According to DFT-HSE06, a neutral Sc antisite on the Ge site in Sc3FeIn3Ge2 [P31m] (simulation box of 27 atoms) has a D(E) averaged from about 0.4 eV below to about 0.4 eV above E_F of 0.374 states/eV per atom. According to HSEsol, a neutral Cu interstitial defect in TaSn3S8 [P2/m] (simulation box of 24 atoms) has a D(E) averaged from about 0.4 eV below to about 0.4 eV above E_F of 0.165 states/eV per atom. At the DFT (LDA) level, Ti6CuAl5 [Cmmm] shows a D(E) averaged from about 0.4 eV below to about 0.4 eV above E_F of 0.940 states/eV per atom. At the DFT-PBEsol level, BaNi3Zn2 [P6/mmm] shows a D(E) averaged from about 0.4 eV below to about 0.4 eV above E_F of 0.513 states/eV per atom, a shear modulus (VRH average) of 49.77 GPa, an E_Hill of 128.1 GPa, an elastic stiffness c11 of 153.9 GPa, an elastic stiffness c12 of 62.80 GPa and an elastic stiffness c13 of 70.50 GPa. At the DFT-r2SCAN level, Ta2W2MoRu5 [P2/m] shows a D(E) averaged from about 0.4 eV below to about 0.4 eV above E_F of 0.607 states/eV per atom. At the r2SCAN+SOC level, a Ga-for-Al substitution (13-fold site) in Ti6Pt7Al16 [Fm-3m] (site fraction 1/16) shows a D(E) averaged from about 0.4 eV below to about 0.4 eV above E_F of 0.284 states/eV per atom. At the DFT-r2SCAN level, a neutral Fe vacancy (site 2 of 2) in Fe3Co5 [R-3m] (simulation box of 32 atoms) shows a D(E) averaged from about 0.4 eV below to about 0.4 eV above E_F of 0.577 states/eV per atom, a spin polarization near the Fermi level of -52.15 %, a net spin magnetisation per cell of 69.13 Bohr magnetons and a largest local spin magnetic moment μ_spin of 3.076 Bohr magnetons. According to DFT-HSE06, Sc6PtSeS [P-6] has a D(E) averaged from about 0.4 eV below to about 0.4 eV above E_F of 0.723 states/eV per atom, an ω_max(Γ) of the simulation cell of 274.5 1/cm and an alloy formation enthalpy from the P-62m parent compounds Sc6PtSe2 and Sc6PtS2 of 1.361 meV/atom. At the OFR2 level, a Mn-for-vanadium substitution in Cs2KVCl6 [Fm-3m] (site fraction 1/4) (remark: doubtful: the average over energy may be far from the value at the Fermi level itself, and can even change the other way) shows a D(E) averaged from about 0.4 eV below to about 0.4 eV above E_F of 0.354 states/eV per atom. According to DFT-HSE06, Ca2Co4Ga5Ge [P1] (distant pair) has a D(E) averaged from about 0.4 eV below to about 0.4 eV above E_F of 0.376 states/eV per atom. At the DFT-r2SCAN level, a neutral Ca vacancy in CaPtAs [P-6m2] (24-atom cell) (remark: doubtful) shows a D(E) averaged from about 0.4 eV below to about 0.4 eV above E_F of 0.431 states/eV per atom. According to DFT-HSE06, BaMnCoP2 [I-4m2] has a D(E) averaged from about 0.4 eV below to about 0.4 eV above E_F of 0.335 states/eV per atom.